Computed values

Formula & Symmetry & Theory & Alloy formation enthalpy from the Cm parent compounds GaAl$_4$BAs$_6$ and GaIn$_4$BAs$_6$ [meV atom⁻¹] \\
\hline
GaAl$_2$In$_2$BAs$_6$ & Cm, monoclinic & r2SCANh+SOC & -4.921 \\